First-principles data

## amorphous Al$_2$O$_3$ surface with an OH density of 7.2 nm⁻², reaction O-H* + MoCl5 → O-MoCl4* + HCl at a full inhibitor layer of acetylacetone (enol) (bound by Hacac + OH* → C5H7O2* + H2O; 3.6 per nm²), less one molecule per cell,, 1.11 nm² supercell, gas pressure 10 Pa
transition-state theory on HSE06-D3(BJ)//r²SCAN+rVV10 results
remark: not checked against measurements; a product has no bond to the surface, and might desorb; a surface atom is drawn up, over an unknown barrier; from a constrained structure, not a true saddle; one patch of a glass that a learned potential made; the slab has a lower form; the top may be a constrained point on the way into the layer; with estimated vibrations
log10 of the net rate per site in s⁻¹, ignoring competing reactions (250 °C): 0.0
log10 of the net rate per site in s⁻¹, ignoring competing reactions (400 °C): -0.6
log10 of the net rate per site in s⁻¹, ignoring competing reactions (550 °C): -0.9

## amorphous SiO$_2$ surface with an OH density of 4.1 nm⁻², reaction O-H* + MoCl5 → O-MoCl4* + HCl at a full inhibitor layer of butyltrihydroxysilane (bound by Si(nBu)(OH)3 + H* → SiC4H11O2* + H2O; 2.8 per nm²), less one molecule per cell,, 1.45 nm² supercell, gas pressure 10 Pa
transition-state theory on r²SCAN+rVV10 results
remark: not checked against measurements; one patch of a glass that a learned potential made; the slab has a lower form; with estimated vibrations
log10 of the net rate per site in s⁻¹, ignoring competing reactions (250 °C): -0.6
log10 of the net rate per site in s⁻¹, ignoring competing reactions (400 °C): -0.8
log10 of the net rate per site in s⁻¹, ignoring competing reactions (550 °C): -1.0

## NH$_2$/NH-terminated amorphous Si$_3$N$_4$ (4.3 NH$_2$/nm², 4.3 NH/nm²), reaction N-H* + TiCl4 → N-TiCl3* + HCl at a full inhibitor layer of acetic acid (bound by AcOH + NH2* → C2H3O2* + NH3; 4.3 per nm²), 1.16 nm² supercell, gas pressure 10 Pa
transition-state theory on optB88-vdW//r²SCAN+rVV10 results
remark: not checked against measurements; its edge-sharing tetrahedra may be unusually reactive; one patch of a glass that a learned potential made; the slab has a lower form; with estimated vibrations
log10 of the net rate per site in s⁻¹, ignoring competing reactions (150 °C): -3.1
log10 of the net rate per site in s⁻¹, ignoring competing reactions (250 °C): -2.5
log10 of the net rate per site in s⁻¹, ignoring competing reactions (350 °C): -2.2

## Ru (0001), bare, reaction Ti(NMe2)4 → Ti(NMe2)3* + NMe2* (Ti(NMe2)4 = tetrakis(dimethylamido)titanium), 1.01 nm² supercell, gas pressure 10 Pa
transition-state theory on r²SCAN+rVV10 results
remark: this method missed its lab check on sticking probabilities; crowded by its periodic images; the product can fall back, so it assumes a further step that takes 1 s; with estimated vibrations
log10 of the net rate per site in s⁻¹, ignoring competing reactions (150 °C): -4.2
log10 of the net rate per site in s⁻¹, ignoring competing reactions (250 °C): -3.5
log10 of the net rate per site in s⁻¹, ignoring competing reactions (350 °C): -3.0
log10 of the net rate per site in s⁻¹, ignoring competing reactions (450 °C): -2.6

## Cu (111), bare, reaction Ru(EtCp)2 → Ru(EtCp)* + EtCp* (Ru(EtCp)2 = bis(ethylcyclopentadienyl)ruthenium) at a full inhibitor layer of trichloro(propyl)silane (bound by Si(nPr)Cl3 → SiC3H7Cl2* + Cl*; 2.0 per nm²), less one molecule per cell,, 1.48 nm² supercell, gas pressure 10 Pa
transition-state theory on rev-vdW-DF2//r²SCAN+rVV10 results
remark: not checked against measurements; an unconfirmed saddle; the inhibitors move aside, over an unknown barrier; the product can fall back, so it assumes a further step that takes 1 s; with estimated vibrations
log10 of the net rate per site in s⁻¹, ignoring competing reactions (150 °C): -10.8
log10 of the net rate per site in s⁻¹, ignoring competing reactions (250 °C): -11.2
log10 of the net rate per site in s⁻¹, ignoring competing reactions (350 °C): -11.4

## W (110), bare, reaction HfCp(OMe)3 → Hf(C5H5)(OMe)2* + OMe* (HfCp(OMe)3 = (cyclopentadienyl)trimethoxohafnium), 1.13 nm² supercell, gas pressure 10 Pa
transition-state theory on rev-vdW-DF2//r²SCAN+rVV10 results
remark: this method missed its lab check on sticking probabilities; the product can fall back, so it assumes a further step that takes 1 s
log10 of the net rate per site in s⁻¹, ignoring competing reactions (150 °C): 1.1
log10 of the net rate per site in s⁻¹, ignoring competing reactions (250 °C): 0.9
log10 of the net rate per site in s⁻¹, ignoring competing reactions (350 °C): 0.8
log10 of the net rate per site in s⁻¹, ignoring competing reactions (450 °C): 0.8

## Pt (111), bare, reaction HfCp2Me2 → Hf(C5H5)2Me* + Me* (HfCp2Me2 = bis(cyclopentadienyl)dimethylhafnium), 1.07 nm² supercell, gas pressure 10 Pa
transition-state theory on optB88-vdW//r²SCAN+rVV10 results
remark: r2SCAN+rVV10 missed its lab check on sticking probabilities; a lower path may exist; a lower, reacted state exists; its electronic state is in doubt; with estimated vibrations
log10 of the net rate per site in s⁻¹, ignoring competing reactions (150 °C): 4.1
log10 of the net rate per site in s⁻¹, ignoring competing reactions (250 °C): 4.1
log10 of the net rate per site in s⁻¹, ignoring competing reactions (350 °C): 4.1
log10 of the net rate per site in s⁻¹, ignoring competing reactions (450 °C): 3.7

## Mo (110), bare, reaction MoO2Cl2 → MoO2Cl* + Cl* at a full inhibitor layer of 2,2,6,6-tetramethyl-3,5-heptanedione (enol) (bound by Hthd → C11H19O2* + ½ H2; 1.3 per nm²), less one molecule per cell,, 1.54 nm² supercell, gas pressure 10 Pa
transition-state theory on optB88-vdW//r²SCAN+rVV10 results
remark: not checked against measurements; an upper limit; with estimated vibrations
log10 of the net rate per site in s⁻¹, ignoring competing reactions (250 °C): 4.2
log10 of the net rate per site in s⁻¹, ignoring competing reactions (400 °C): 4.2
log10 of the net rate per site in s⁻¹, ignoring competing reactions (550 °C): 4.1

## clean (100)-oriented TiN surface, reaction Ru(EtCp)2 → C14H17Ru* + H* (by C-H scission, on the surface's metal atoms; Ru(EtCp)2 = bis(ethylcyclopentadienyl)ruthenium) at a full inhibitor layer of acetylacetone (enol) (bound by Hacac → C5H7O2* + ½ H2; 3.4 per nm²), less one molecule per cell,, 1.78 nm² supercell, gas pressure 10 Pa
transition-state theory on optB88-vdW//r²SCAN+rVV10 results
remark: not checked against measurements; a product has no bond to the surface, and might desorb; assumes that the H is carried off; its electronic state is in doubt; with estimated vibrations
log10 of the net rate per site in s⁻¹, ignoring competing reactions (150 °C): -14.1
log10 of the net rate per site in s⁻¹, ignoring competing reactions (250 °C): -11.6
log10 of the net rate per site in s⁻¹, ignoring competing reactions (350 °C): -9.9

## amorphous HfO$_2$ surface with an OH density of 6.7 nm⁻², reaction [C4H10O3P]H* + Ru(EtCp)2 → [C4H10O3P]Ru(EtCp)* + EtCpH (Ru(EtCp)2 = bis(ethylcyclopentadienyl)ruthenium) at a full inhibitor layer of butylphosphonic acid (bound by BuPO3H2 + OH* → PC4H10O3* + H2O; 3.3 per nm²), 1.19 nm² supercell, gas pressure 10 Pa
transition-state theory on HSE06-D3(BJ)//r²SCAN+rVV10 results
remark: not checked against measurements; from a constrained structure, not a true saddle; one patch of a glass that a learned potential made; with estimated vibrations
log10 of the net rate per site in s⁻¹, ignoring competing reactions (150 °C): -28.1
log10 of the net rate per site in s⁻¹, ignoring competing reactions (250 °C): -23.1
log10 of the net rate per site in s⁻¹, ignoring competing reactions (350 °C): -19.7

## amorphous Si$_2$N$_2$O functionalized with NH$_2$ at 1.7/nm², OH at 3.4/nm² and NH at 3.4/nm², reaction Ru(tmm)(CO)3 → Ru(tmm)(CO)2* + CO (Ru(tmm)(CO)3 = tricarbonyl(trimethylenemethane)ruthenium) at a full inhibitor layer of (dimethylamino)trimethylsilane (bound by SiMe3(NMe2) + H* → SiC3H9* + C2H7N; 2.5 per nm²), less one molecule per cell,, 1.18 nm² supercell, gas pressure 10 Pa
transition-state theory on optB88-vdW//r²SCAN+rVV10 results
remark: not checked against measurements; its edge-sharing tetrahedra may be unusually reactive; one patch of a glass that a learned potential made; the slab has a lower form; with estimated vibrations
log10 of the net rate per site in s⁻¹, ignoring competing reactions (150 °C): -12.8
log10 of the net rate per site in s⁻¹, ignoring competing reactions (250 °C): -10.3
log10 of the net rate per site in s⁻¹, ignoring competing reactions (350 °C): -8.6

## clean C54-TiSi$_2$(001), reaction [CH3O]* + Ru(tmm)(CO)3 → [CH3O]Ru(tmm)(CO)2* + CO (Ru(tmm)(CO)3 = tricarbonyl(trimethylenemethane)ruthenium) at a full inhibitor layer of trimethoxy(propyl)silane (bound by Si(nPr)(OMe)3 → SiC5H13O2* + CH3O*; 1.3 per nm²), 1.57 nm² supercell, gas pressure 10 Pa
transition-state theory on rev-vdW-DF2//r²SCAN+rVV10 results
remark: not checked against measurements; a higher saddle may lie on the way; a spectator ligand has slipped on or left its metal; an unconfirmed saddle; other bonds change too; the by-product is still bonded; the separated products may be too high; the slab has a lower form; with estimated vibrations
log10 of the net rate per site in s⁻¹, ignoring competing reactions (150 °C): -14.6
log10 of the net rate per site in s⁻¹, ignoring competing reactions (250 °C): -11.7
log10 of the net rate per site in s⁻¹, ignoring competing reactions (350 °C): -9.8

## hydroxylated m-ZrO$_2$($\bar{1}$11), bridging OH coverage 4.5 nm⁻², reaction MoO2Cl2 → MoO2Cl* + Cl*, 1.33 nm² supercell, gas pressure 10 Pa
transition-state theory on ωB97M-V//r²SCAN+rVV10 results
remark: r2SCAN+rVV10 missed its lab check on sticking probabilities; includes a rearrangement of the surface; other bonds change too; the product can fall back, so it assumes a further step that takes 1 s; with estimated vibrations
log10 of the net rate per site in s⁻¹, ignoring competing reactions (150 °C): -1.1
log10 of the net rate per site in s⁻¹, ignoring competing reactions (250 °C): -1.0
log10 of the net rate per site in s⁻¹, ignoring competing reactions (350 °C): -0.9
log10 of the net rate per site in s⁻¹, ignoring competing reactions (450 °C): -0.8

## Cu2O(100) with 5.6 bridging OH per nm² (a model of copper's native oxide), reaction O-H* + Ru(cymene)(chd) → O-Ru(cymene)(chd·H)* (Ru(cymene)(chd) = (1,3-cyclohexadiene)(p-cymene)ruthenium), 1.43 nm² cell, gas at 10 Pa
transition-state theory on HSE06-D3(BJ)//r²SCAN+rVV10 results
remark: r2SCAN+rVV10 missed its lab check on sticking probabilities; a lower path may exist; crowded by its periodic images; the product can fall back, so it assumes a further step that takes 1 s
log10 of the net rate per site in s⁻¹, ignoring competing reactions (150 °C): -15.0
log10 of the net rate per site in s⁻¹, ignoring competing reactions (250 °C): -13.8
log10 of the net rate per site in s⁻¹, ignoring competing reactions (350 °C): -14.2
log10 of the net rate per site in s⁻¹, ignoring competing reactions (450 °C): -14.5

## Si(100)-(2×1):H with one H per dimer atom, reaction MoCl5 → MoCl5* (in which the surface's Si-Si bond parts), 1.18 nm² supercell, gas pressure 10 Pa
transition-state theory on rev-vdW-DF2//r²SCAN+rVV10 results
remark: this method missed its lab check on sticking probabilities; a spin crossing wasn't calculated; a structure isn't fully relaxed; other bonds change too; the product can fall back, so it assumes a further step that takes 1 s; with estimated vibrations
log10 of the net rate per site in s⁻¹, ignoring competing reactions (150 °C): -13.4
log10 of the net rate per site in s⁻¹, ignoring competing reactions (250 °C): -13.4
log10 of the net rate per site in s⁻¹, ignoring competing reactions (350 °C): -13.4
log10 of the net rate per site in s⁻¹, ignoring competing reactions (450 °C): -13.4

## bare Co(0001), reaction Hf(NMe2)4 → C8H23HfN4* + H* (by C-H scission; Hf(NMe2)4 = tetrakis(dimethylamido)hafnium) at a full inhibitor layer of bis(dimethylamino)dimethylsilane (bound by SiMe2(NMe2)2 → SiC6H17N2* + ½ H2; 0.7 per nm²), 1.47 nm² cell, gas at 10 Pa
transition-state theory on r²SCAN+rVV10 results
remark: not checked against measurements; assumes that the H is carried off; with estimated vibrations
log10 of the net rate per site in s⁻¹, ignoring competing reactions (150 °C): -5.1
log10 of the net rate per site in s⁻¹, ignoring competing reactions (250 °C): -2.8
log10 of the net rate per site in s⁻¹, ignoring competing reactions (350 °C): -3.1